Calculated properties

crystal  functional  remark  result
a-ZrNbAlSi (atomic ratio Zr:Nb:Al:Si = 53:14:8:25)  r2SCAN meta-GGA  a learned potential made the glass  dens. 5.972 g/cm³; mean number of nearest neighbours 11.9; avg. bond length 3.039 angstrom; formation energy relative to the pure elements -0.424 eV per atom
non-crystalline Zn–W–Hf–O (27 at.% Zn, 7.9 at.% W, 4.8 at.% Hf and 60.3 at.% O)  r2SCAN+rVV10  a learned potential made the glass  dens. 6.570 g/cm³; Young's modulus (Y) 84.2 GPa; average coordination number of the cations 4.73; avg. bond length 1.976 angstrom; formation energy relative to the pure elements -2.10 eV per atom
non-crystalline GaSb3TeSe5  r2SCAN with HSE06's shift  a learned potential made the glass  index of refraction at 1550 nm 3.255
amorphous B60N40 at 2.518 g/cm³  r2SCAN+rVV10  a learned potential made the glass  Young's modulus (Y) 304 GPa; mean number of nearest neighbours 3.60; avg. bond length 1.552 angstrom; formation energy relative to the pure elements -0.660 eV per atom; pressure P 2.5 GPa